DFT results

crystal & space group & theory & volume per atom [A^3/atom] \\
\hline
CdIn4As4Se & R3m & HSE06+D3 & 27.4 \\
LiTi5Sb3 & P63/mcm & r2SCAN+rVV10 & 17.7 \\